## tetragonal PbTiO3, interstitial F atom
r²SCAN results
closest fluorine–lead distance, charge state +3: 2.08 Å
closest fluorine–titanium distance, charge state -1: 2.12 Å